Simulation summary

[HISS] ordered Ge0.5Sn0.5S0.5Te0.5 in C2/m: computed band gap Eg = 0.2 eV
[DFT-PBEsol] Fe-Ru-Pt compound FeRu3Pt8 in C2/m (remark: not the ground state): atomic volume = 14 Å3/atom